Simulation summary

We ran r2SCAN+rVV10 on CsRbS in P4/nmm, No. 129 and found that its average volume per atom is 41 Å³/atom.
We ran r2SCAN meta-GGA on NaLi2PS4 in I-42m and found that its average volume per atom is 20 Å³/atom.
When La2YCu2Ga2 in R-3m is calculated with r2SCAN meta-GGA, the average volume per atom is 22 Å³/atom.
When Tl₂AgScF₆ in Fm-3m, No. 225 is calculated with r2SCAN meta-GGA, the average volume per atom is 17 Å³/atom.
We ran r2SCAN+rVV10 on GdScBr₆ in C2, No. 5 and found that its average volume per atom is 33 Å³/atom.
We ran r2SCAN+rVV10 on C₁₅H₁₈O₄ in P2₁, No. 4 and found that its average volume per atom is 9 Å³/atom.
When La8Bi4SbTe3 in R-3m is calculated with r2SCAN+rVV10, the average volume per atom is 35 Å³/atom.
When Ti₈C₃N in P6₃mc, No. 186 is calculated with r2SCAN meta-GGA, the average volume per atom is 13 Å³/atom.
When Zr3Ni in P4/mmm is calculated with r2SCAN meta-GGA, the average volume per atom is 20 Å³/atom.
When Rb3VF6 in C2/m is calculated with r2SCAN+U, the average volume per atom is 19 Å³/atom.
When LaRuPN in P4/nmm, No. 129 is calculated with r2SCAN meta-GGA, the average volume per atom is 16 Å³/atom.
When Y₂Pt₅Cu₂Au in P4/mbm, No. 127 is calculated with r2SCAN meta-GGA, the average volume per atom is 17 Å³/atom.
When AcMg3Sb3 in R-3 is calculated with r2SCAN+rVV10, the average volume per atom is 32 Å³/atom.
We ran r2SCAN meta-GGA on MoCoSi in P2₁/m, No. 11 and found that its average volume per atom is 12 Å³/atom.
When CuAuS in Cmcm, No. 63 is calculated with r2SCAN meta-GGA, the average volume per atom is 21 Å³/atom.
When ScPt₂Zn₃ in P6/mmm, No. 191 is calculated with r2SCAN meta-GGA, the average volume per atom is 16 Å³/atom.
When PaHCl₆ in P-1, No. 2 is calculated with r2SCAN+rVV10, the average volume per atom is 26 Å³/atom.
We ran r2SCAN meta-GGA on Ca6Au5As in Immm and found that its average volume per atom is 24 Å³/atom.
When Y3Rh2Ir7 in R-3m is calculated with r2SCAN meta-GGA, the average volume per atom is 17 Å³/atom.
When Pd₆Au₅Ge in Immm, No. 71 is calculated with r2SCAN meta-GGA, the average volume per atom is 16 Å³/atom.
We ran r2SCAN+rVV10 on K₂AgNbTe₄ in Fddd, No. 70 and found that its average volume per atom is 36 Å³/atom.
We ran r2SCAN+rVV10 on Ac₅Pu₂S₁₂ in C2/m, No. 12 and found that its average volume per atom is 29 Å³/atom.
When Pb₄Os₆O₁₉ in I23, No. 197 is calculated with r2SCAN meta-GGA, the average volume per atom is 13 Å³/atom.
We ran r2SCAN meta-GGA on BaCuAgAs2 in I-4m2 and found that its average volume per atom is 22 Å³/atom.
When C₁₁H₁₀Cl₂N₂ in Cc, No. 9 is calculated with r2SCAN+rVV10, the average volume per atom is 10 Å³/atom.
When In₃Te in P6₃/mmc, No. 194 is calculated with r2SCAN+rVV10, the average volume per atom is 29 Å³/atom.
We ran r2SCAN meta-GGA on YAg8In3 in P3m1 and found that its average volume per atom is 20 Å³/atom.
When SrNiRuAs₂ in I-4m2, No. 119 is calculated with r2SCAN meta-GGA, the average volume per atom is 19 Å³/atom.
We ran r2SCAN+rVV10 on K₃Na₂TlCl₆ in C2/m, No. 12 and found that its average volume per atom is 28 Å³/atom.
We ran r2SCAN+rVV10 on C₁₃H₁₄Cl₂N₄OZn in P2/c, No. 13 and found that its average volume per atom is 10 Å³/atom.
When Ag2InGaTe4 in I-4 is calculated with r2SCAN+rVV10, the average volume per atom is 32 Å³/atom.
We ran r2SCAN meta-GGA on MgIrGa in P-6m2 and found that its average volume per atom is 16 Å³/atom.